## GaN(10-10) with NH2 and H coadsorbed on all surface Ga and N sites, respectively (one per site), reaction N-H* + InMe3 → N-InMe2* + CH4 (first ligand exchange), lateral cell size 0.99 nm²
transition-state theory on rev-vdW-DF2//r2SCAN+rVV10 results
remark: r2SCAN+rVV10 missed its lab check on barriers; a lower path may exist
log_10 k(100 °C) for barrier crossing by the adsorbed reactant (k in s⁻¹): -3.4
log_10 k(200 °C) for barrier crossing by the adsorbed reactant (k in s⁻¹): 0.1
log_10 k(300 °C) for barrier crossing by the adsorbed reactant (k in s⁻¹): 2.4
log_10 k(400 °C) for barrier crossing by the adsorbed reactant (k in s⁻¹): 4.0

## α-cristobalite SiO2(101) with a surface OCH3 density of 4.9 nm⁻², etch step (*O)3Si(OCH3) + HF(g) + HF(g) → (*O)2SiF(OCH3) + *OH + HF(g) (HF breaking the Si-O back bond, with a second HF as the proton's relay), 1.63 nm² slab model
transition-state theory on r2SCAN+rVV10 results
remark: this method missed its lab check on barriers; the products lie above the transition state
log10 of the forward rate constant (s⁻¹) at 25 °C, starting from the adsorbed reactant: -7.5
log10 of the forward rate constant (s⁻¹) at 250 °C, starting from the adsorbed reactant: 0.3
log10 of the forward rate constant (s⁻¹) at 600 °C, starting from the adsorbed reactant: 4.5

## hydroxylated (010) surface of β-Ga2O3 with terminal and bridging OH densities of 5.8 and 5.8 nm⁻², respectively, reaction OH* + NH3 → NH2* + H2O (surface group's replacement), lateral cell area of 1.37 nm²
transition-state theory on RPBE//r2SCAN+rVV10 results
remark: not checked against measurements; the barrier may be largely the molecule's release from another site
base-10 logarithm of the rate constant (s⁻¹) at 400 °C, with the adsorbed state as the initial state: 6.6

## hydroxylated monoclinic HfO2(-111) surface with terminal and bridging OH densities of 2.3 and 2.3 nm⁻², respectively, reaction O-H* + W(NtBu)2(NMe2)2 → O-W(NtBu)2(NMe2)* + HNMe2 (first ligand exchange), lateral cell area of 1.31 nm²
transition-state theory on ωB97M-V//r2SCAN+rVV10 results
remark: r2SCAN+rVV10 missed its lab check on barriers; a lower path may exist; the products lie above the transition state
base-10 logarithm of the rate constant (s⁻¹) at 100 °C, with the adsorbed state as the initial state: 10.1
base-10 logarithm of the rate constant (s⁻¹) at 200 °C, with the adsorbed state as the initial state: 10.6
base-10 logarithm of the rate constant (s⁻¹) at 300 °C, with the adsorbed state as the initial state: 11.0
base-10 logarithm of the rate constant (s⁻¹) at 400 °C, with the adsorbed state as the initial state: 11.2

## Nb(110) bearing 7.3 terrace F per nm², etch step *NbOF + *F → NbOF2(g) (the Nb is an adatom, and takes F from the terrace), A = 1.23 nm² per surface cell
transition-state theory on rev-vdW-DF2//r2SCAN+rVV10 results
remark: not checked against measurements; a higher saddle may lie on the way; a structure isn't fully relaxed; its electronic state is in doubt; the products lie above the transition state
log10(k/s⁻¹) for barrier crossing at 25 °C: 5.7
log10(k/s⁻¹) for barrier crossing at 250 °C: 9.2
log10(k/s⁻¹) for barrier crossing at 600 °C: 11.0

## unpassivated RuO2(110) surface, reaction NH3 → NH2* + H* (dissociative adsorption), lateral cell area of 1.18 nm²
transition-state theory on r2SCAN+rVV10 results
remark: this method missed its lab check on barriers; r2SCAN+rVV10's magnetism here may be an artefact
base-10 logarithm of the rate constant (s⁻¹) at 100 °C, with the adsorbed state as the initial state: 6.1
base-10 logarithm of the rate constant (s⁻¹) at 200 °C, with the adsorbed state as the initial state: 7.4
base-10 logarithm of the rate constant (s⁻¹) at 300 °C, with the adsorbed state as the initial state: 8.3
base-10 logarithm of the rate constant (s⁻¹) at 400 °C, with the adsorbed state as the initial state: 8.9

## bare InN(0001)-2×2 surface with In adatoms, reaction Ga(C2H5)3(g) → Ga(C2H5)2* + C2H5* (dissociative adsorption; Ga(C2H5)2 goes to the In adatom and C2H5 to the In rest atom) at an adatom and the nearest rest atom (bare In and bare In), lateral cell area of 1.30 nm²
transition-state theory on HSE06-D3(BJ)//r2SCAN+rVV10 results
remark: r2SCAN+rVV10 missed its lab check on barriers; a barrierless path may exist; a lower path may exist
base-10 logarithm of the rate constant (s⁻¹) at 400 °C, with the adsorbed state as the initial state: 11.2
base-10 logarithm of the rate constant (s⁻¹) at 550 °C, with the adsorbed state as the initial state: 11.5
base-10 logarithm of the rate constant (s⁻¹) at 700 °C, with the adsorbed state as the initial state: 11.7

## 2×1-reconstructed Si(001), otherwise H-terminated, reaction GeH3CH3(g) → GeH2CH3* + H* (dissociative adsorption) at neighbouring atoms of two dimers in one row (bare Si and bare Si), lateral cell area of 2.36 nm²
transition-state theory on HSE06-D3(BJ)//r2SCAN+rVV10 results
remark: r2SCAN+rVV10 missed its lab check on barriers
base-10 logarithm of the rate constant (s⁻¹) at 800 °C, with the adsorbed state as the initial state: 11.5
base-10 logarithm of the rate constant (s⁻¹) at 1000 °C, with the adsorbed state as the initial state: 11.6

## Ge(100)-(2×1), with one H on each dimer atom, etch step (*Ge)2GeF2 + HF(g) + NH3(g) → (*Ge)GeF3 + *GeH + NH3(g) (HF breaking the Ge-Ge back bond, with NH3 as the proton's relay; once the site has reacted with 1 HF), 1.28 nm² cell
transition-state theory on HSE06-D3(BJ)//r2SCAN+rVV10 results
remark: r2SCAN+rVV10 missed its lab check on barriers
log10 of the forward rate constant (s⁻¹) at 25 °C, starting from the adsorbed reactant: -13.3
log10 of the forward rate constant (s⁻¹) at 250 °C, starting from the adsorbed reactant: -2.4
log10 of the forward rate constant (s⁻¹) at 600 °C, starting from the adsorbed reactant: 3.5

## clean Co(0001), reaction TiCl4 → TiCl3* + Cl* (dissociative adsorption), lateral cell area of 0.84 nm²
transition-state theory on RPBE//r2SCAN+rVV10 results
remark: r2SCAN+rVV10 missed its lab check on barriers
base-10 logarithm of the rate constant (s⁻¹) at 100 °C, with the adsorbed state as the initial state: 9.5
base-10 logarithm of the rate constant (s⁻¹) at 200 °C, with the adsorbed state as the initial state: 10.2
base-10 logarithm of the rate constant (s⁻¹) at 300 °C, with the adsorbed state as the initial state: 10.7
base-10 logarithm of the rate constant (s⁻¹) at 400 °C, with the adsorbed state as the initial state: 11.0

## bare Cu2O(111), reaction ZnEt2 → ZnEt* + Et* (dissociative adsorption), 1.24 nm² cell
transition-state theory on rev-vdW-DF2//r2SCAN+rVV10 results
remark: r2SCAN+rVV10 missed its lab check on barriers; the reference surface relaxed to a lower form
log_10 k(100 °C) for barrier crossing by the adsorbed reactant (k in s⁻¹): 7.5
log_10 k(200 °C) for barrier crossing by the adsorbed reactant (k in s⁻¹): 8.8
log_10 k(300 °C) for barrier crossing by the adsorbed reactant (k in s⁻¹): 9.7
log_10 k(400 °C) for barrier crossing by the adsorbed reactant (k in s⁻¹): 10.3

## clean Al-adatom-reconstructed AlN(0001)-2×2, reaction NH2N(CH3)2(g) → NH2* + N(CH3)2* (dissociative adsorption; NH2 goes to the Al rest atom and N(CH3)2 to the Al adatom) at an adatom and the nearest rest atom (bare Al and bare Al), lateral cell size 1.00 nm²
transition-state theory on rev-vdW-DF2//r2SCAN+rVV10 results
remark: r2SCAN+rVV10 missed its lab check on barriers
log_10 k(1100 °C) for barrier crossing by the adsorbed reactant (k in s⁻¹): 11.9
log_10 k(1350 °C) for barrier crossing by the adsorbed reactant (k in s⁻¹): 12.1
log_10 k(1600 °C) for barrier crossing by the adsorbed reactant (k in s⁻¹): 12.3

## pristine bixbyite Y2O3(111) surface, ligand transfer O* + CCl4 → O-CCl3* + Cl*, which hands Cl to a top Y atom (originally bonded to 5 O), A = 1.94 nm² per surface cell
transition-state theory on r2SCAN+rVV10 results
remark: not checked against measurements; a lower path may exist; the ligand ends on another atom
base-10 logarithm of the forward rate constant in s⁻¹ at 150 °C, with the adsorbed state as the initial state: 7.1
base-10 logarithm of the forward rate constant in s⁻¹ at 250 °C, with the adsorbed state as the initial state: 8.3
base-10 logarithm of the forward rate constant in s⁻¹ at 350 °C, with the adsorbed state as the initial state: 9.1

## TiN(111), with a full layer of NH in the places of the next N, reaction N-H* + SiCl4 → N-SiCl3* + HCl (first ligand exchange), lateral cell area of 0.93 nm²
transition-state theory on rev-vdW-DF2//r2SCAN+rVV10 results
remark: r2SCAN+rVV10 missed its lab check on barriers; a higher saddle may lie on the way
base-10 logarithm of the rate constant (s⁻¹) at 300 °C, with the adsorbed state as the initial state: 2.8
base-10 logarithm of the rate constant (s⁻¹) at 400 °C, with the adsorbed state as the initial state: 4.1

## TiO2 (rutile, P4₂/mnm, clean (110) surface), ligand transfer O* + Hacnac → O-H* + acnac* (acnac = 4-iminopent-2-en-2-olate), which hands acnac to a top Ti atom (originally bonded to 5 O), A = 1.15 nm² per surface cell
transition-state theory on HSE06-D3(BJ)//r2SCAN+rVV10 results
remark: not checked against measurements; sensitive to the slab's thickness
base-10 logarithm of the forward rate constant in s⁻¹ at 150 °C, with the adsorbed state as the initial state: 6.7
base-10 logarithm of the forward rate constant in s⁻¹ at 250 °C, with the adsorbed state as the initial state: 7.8
base-10 logarithm of the forward rate constant in s⁻¹ at 350 °C, with the adsorbed state as the initial state: 8.6

## (0001) surface of β-Si3N4 covered with NH2 (6.0 nm⁻²) and NH (6.0 nm⁻²), reaction N-H* + SiHMe(OEt)2 → N-SiHMe(OEt)* + EtOH (first ligand exchange), lateral cell size 1.50 nm²
transition-state theory on r2SCAN+rVV10 results
remark: this method missed its lab check on barriers; a higher saddle may lie on the way
log_10 k(100 °C) for barrier crossing by the adsorbed reactant (k in s⁻¹): -4.8
log_10 k(200 °C) for barrier crossing by the adsorbed reactant (k in s⁻¹): -1.3
log_10 k(300 °C) for barrier crossing by the adsorbed reactant (k in s⁻¹): 1.0
log_10 k(400 °C) for barrier crossing by the adsorbed reactant (k in s⁻¹): 2.6

## clean Ta(110), reaction N2H4 → NHNH2* + H* (dissociative adsorption), lateral cell area of 1.23 nm²
transition-state theory on r2SCAN+rVV10 results
remark: this method missed its lab check on barriers
base-10 logarithm of the rate constant (s⁻¹) at 100 °C, with the adsorbed state as the initial state: 11.0
base-10 logarithm of the rate constant (s⁻¹) at 200 °C, with the adsorbed state as the initial state: 11.2
base-10 logarithm of the rate constant (s⁻¹) at 300 °C, with the adsorbed state as the initial state: 11.4
base-10 logarithm of the rate constant (s⁻¹) at 400 °C, with the adsorbed state as the initial state: 11.6

## amorphous Si2N2O surface bearing 1.7 NH2 groups, 3.4 OH groups and 3.4 NH groups per square nanometer, etch step (*NH)2(*O)Si(OH) + HF(g) + H2O(g) → (*NH)2SiF(OH) + *OH + H2O(g) (HF breaking the Si-O back bond, with H2O as the proton's relay), fourfold-coordinated Si, initially 1.62/1.66 Å from its O neighbors and 1.70/1.73 Å from its N neighbors, 1.66 Å bond dissociates, 1.18 nm² simulation cell
transition-state theory on r2SCAN+rVV10 results
remark: this method missed its lab check on barriers; a lower path may exist; its edge-sharing tetrahedra may be unusually reactive; one patch of a glass that a learned potential made; one site of one small amorphous model; the surface is metastable, as it has a lower form
log10 of the forward rate constant (s⁻¹) at 25 °C, starting from the adsorbed reactant: -27.2
log10 of the forward rate constant (s⁻¹) at 250 °C, starting from the adsorbed reactant: -10.5
log10 of the forward rate constant (s⁻¹) at 600 °C, starting from the adsorbed reactant: -1.7

## amorphous HfF4 model, ligand transfer F* + SiCl(CH3)3 → Cl* + SiF(CH3)3, which hands Cl to a top Hf atom (originally bonded to 6 F), A = 1.39 nm² per surface cell
transition-state theory on r2SCAN+rVV10 results
remark: this method missed its lab check on barriers; one site of one small amorphous model
base-10 logarithm of the forward rate constant in s⁻¹ at 150 °C, with the adsorbed state as the initial state: 5.4
base-10 logarithm of the forward rate constant in s⁻¹ at 250 °C, with the adsorbed state as the initial state: 6.8
base-10 logarithm of the forward rate constant in s⁻¹ at 350 °C, with the adsorbed state as the initial state: 7.7

## clean Pt(111), reaction OH* → O* + H* (ligand's decomposition on a metal; following H2O → OH* + H), lateral cell area of 1.07 nm²
transition-state theory on rev-vdW-DF2//r2SCAN+rVV10 results
remark: not checked against measurements; its electronic state is in doubt
log10(k/s⁻¹) at 100 °C: 1.8
log10(k/s⁻¹) at 200 °C: 4.2
log10(k/s⁻¹) at 300 °C: 5.7
log10(k/s⁻¹) at 400 °C: 6.8

## 2×1-reconstructed Ge(001), otherwise Cl-terminated, reaction Cl* + H* → HCl(g) (recombinative desorption) at the two atoms of one dimer (Ge-Cl and Sn-H), lateral cell area of 2.56 nm²
transition-state theory on r2SCAN+rVV10 results
remark: this method missed its lab check on barriers; the products lie above the transition state
log10(k/s⁻¹) at 300 °C: 1.3
log10(k/s⁻¹) at 400 °C: 3.1
log10(k/s⁻¹) at 500 °C: 4.4

## hydroxylated wz-ZnO(0001) with 5.6 bridging OH per nm², reaction O-H* + Zn(iPr)2 → O-Zn(iPr)* + C3H8 (first ligand exchange), lateral cell area of 1.08 nm²
transition-state theory on HSE06-D3(BJ)//r2SCAN+rVV10 results
remark: r2SCAN+rVV10 missed its lab check on barriers; a barrierless path may exist; a lower path may exist; the polar slab has an unscreened field
base-10 logarithm of the rate constant (s⁻¹) at 100 °C, with the adsorbed state as the initial state: 6.5
base-10 logarithm of the rate constant (s⁻¹) at 200 °C, with the adsorbed state as the initial state: 7.8
base-10 logarithm of the rate constant (s⁻¹) at 300 °C, with the adsorbed state as the initial state: 8.7
base-10 logarithm of the rate constant (s⁻¹) at 400 °C, with the adsorbed state as the initial state: 9.3

## bare Al(111), reaction TaCl5 → TaCl4* + Cl* (dissociative adsorption), 1.10 nm² cell
transition-state theory on rev-vdW-DF2//r2SCAN+rVV10 results
remark: r2SCAN+rVV10 missed its lab check on barriers
base-10 logarithm of the rate constant (s⁻¹) at 100 °C, with the adsorbed state as the initial state: 11.2
base-10 logarithm of the rate constant (s⁻¹) at 200 °C, with the adsorbed state as the initial state: 11.6
base-10 logarithm of the rate constant (s⁻¹) at 300 °C, with the adsorbed state as the initial state: 11.8
base-10 logarithm of the rate constant (s⁻¹) at 400 °C, with the adsorbed state as the initial state: 11.9

## otherwise clean GaP(110), reaction CH3* + H* → CH4(g) (recombinative desorption) at two top atoms that face each other across a trough (Ga-CH3 and P-H), 1.25 nm² cell
transition-state theory on rev-vdW-DF2//r2SCAN+rVV10 results
remark: r2SCAN+rVV10 missed its lab check on barriers
log10 of the barrier-crossing rate constant (k in s⁻¹) at 400 °C: 3.3
log10 of the barrier-crossing rate constant (k in s⁻¹) at 550 °C: 4.9
log10 of the barrier-crossing rate constant (k in s⁻¹) at 700 °C: 6.0

## amorphous AlF3, ligand transfer F* + AlH(CH3)2 → H* + AlF(CH3)2, which hands H to a top Al atom (originally bonded to 5 F), 1.39 nm² cell
transition-state theory on r2SCAN+rVV10 results
remark: this method missed its lab check on barriers; a higher saddle may lie on the way; one site of one small amorphous model; the barrier may be largely the molecule's release from another site; the products lie above the transition state
base-10 logarithm of the forward rate constant in s⁻¹ at 150 °C, with the adsorbed state as the initial state: 1.8
base-10 logarithm of the forward rate constant in s⁻¹ at 250 °C, with the adsorbed state as the initial state: 3.9
base-10 logarithm of the forward rate constant in s⁻¹ at 350 °C, with the adsorbed state as the initial state: 5.4

## hydroxylated alpha-Al2O3 (0001) surface with 15.3 bridging OH groups per square nanometre, reaction O-H* + Fe(iPr-amd)2 → O-Fe(iPr-amd)* + HiPr-amd (first ligand exchange; iPr-amd = N,N'-diisopropylacetamidinato), lateral cell area of 1.37 nm²
transition-state theory on HSE06-D3(BJ)//r2SCAN+rVV10 results
remark: r2SCAN+rVV10 missed its lab check on barriers; crowded by its periodic images; the products lie above the transition state
base-10 logarithm of the rate constant (s⁻¹) at 100 °C, with the adsorbed state as the initial state: 9.6
base-10 logarithm of the rate constant (s⁻¹) at 200 °C, with the adsorbed state as the initial state: 10.3
base-10 logarithm of the rate constant (s⁻¹) at 300 °C, with the adsorbed state as the initial state: 10.7
base-10 logarithm of the rate constant (s⁻¹) at 400 °C, with the adsorbed state as the initial state: 11.1

## amorphous InGaZnO4 with 6.9 OH per nm², reaction O-H* + Si2H6 → O-SiH3* + SiH4 (first ligand exchange), 1.16 nm² cell
transition-state theory on r2SCAN+rVV10 results
remark: this method missed its lab check on barriers; one patch of a glass that a learned potential made
log_10 k(300 °C) for barrier crossing by the adsorbed reactant (k in s⁻¹): 3.1
log_10 k(400 °C) for barrier crossing by the adsorbed reactant (k in s⁻¹): 4.4

## clean Si(001)-(2×1) surface with one As substituted just below the reaction site, reaction SiH2Cl2(g) → SiHCl2* + H* (dissociative adsorption) at the two atoms of one dimer (bare Si and bare Si), lateral cell area of 2.36 nm²
transition-state theory on rev-vdW-DF2//r2SCAN+rVV10 results
remark: r2SCAN+rVV10 missed its lab check on barriers
base-10 logarithm of the rate constant (s⁻¹) at 800 °C, with the adsorbed state as the initial state: 10.1
base-10 logarithm of the rate constant (s⁻¹) at 1000 °C, with the adsorbed state as the initial state: 10.4

## amorphous AlOF, ligand transfer F* + B(CH3)3 → CH3* + BF(CH3)2, which hands CH3 to a top Al atom (originally bonded to 4 F and 2 O), 1.39 nm² cell
transition-state theory on rev-vdW-DF2//r2SCAN+rVV10 results
remark: r2SCAN+rVV10 missed its lab check on barriers; one site of one small amorphous model; the starting site has a lower form
base-10 logarithm of the forward rate constant in s⁻¹ at 150 °C, with the adsorbed state as the initial state: -5.0
base-10 logarithm of the forward rate constant in s⁻¹ at 250 °C, with the adsorbed state as the initial state: -1.8
base-10 logarithm of the forward rate constant in s⁻¹ at 350 °C, with the adsorbed state as the initial state: 0.5

## InAs (110) surface, otherwise clean, reaction Cl* + H* → HCl(g) (recombinative desorption) at two top atoms that face each other across a trough (In-Cl and As-H), lateral cell area of 1.57 nm²
transition-state theory on rev-vdW-DF2//r2SCAN+rVV10 results
remark: r2SCAN+rVV10 missed its lab check on barriers; the products lie above the transition state
log10(k/s⁻¹) at 400 °C: 9.6
log10(k/s⁻¹) at 550 °C: 10.1
log10(k/s⁻¹) at 700 °C: 10.5

## Mo(110) bearing 3.6 terrace Cl per nm², etch step *MoCl + *Cl → MoCl2(g) (the Mo is an adatom, and takes Cl from the terrace), A = 1.12 nm² per surface cell
transition-state theory on RPBE//r2SCAN+rVV10 results
remark: not checked against measurements; a higher saddle may lie on the way; the products lie above the transition state
log10(k/s⁻¹) for barrier crossing at 25 °C: 8.6
log10(k/s⁻¹) for barrier crossing at 250 °C: 10.5
log10(k/s⁻¹) for barrier crossing at 600 °C: 11.5

## bare Cu(111), reaction BH3 → BH2* + H* (dissociative adsorption), 0.88 nm² cell
transition-state theory on RPBE//r2SCAN+rVV10 results
remark: r2SCAN+rVV10 missed its lab check on barriers
base-10 logarithm of the rate constant (s⁻¹) at 100 °C, with the adsorbed state as the initial state: 6.2
base-10 logarithm of the rate constant (s⁻¹) at 200 °C, with the adsorbed state as the initial state: 7.7
base-10 logarithm of the rate constant (s⁻¹) at 300 °C, with the adsorbed state as the initial state: 8.7
base-10 logarithm of the rate constant (s⁻¹) at 400 °C, with the adsorbed state as the initial state: 9.4